{"compound": "ordered Mg₀.₅Zn₀.₅O", "space_group": "#26", "system": "neutral missing O atom (v_O) (site 1 of 2), pure-element reservoirs, 32-atom supercell", "method": "r²SCAN", "formation enthalpy [eV]": 5.18}
{"compound": "Cd3SSeTe", "space_group": "P3m1", "system": "neutral Cd vacancy (next to 3 S and 1 Te), 36-atom cell, from the pure elements", "method": "r²SCAN", "formation enthalpy [eV]": 3.49}